Q: What does r2SCAN meta-GGA give for CaPdIn2 (space group Cmcm, #63)?
A: The a-axis plasma energy is 4.8 eV, the plasma frequency along the b axis is 4.2 eV and the Drude plasma energy ħω_p in the c direction is 5.6 eV.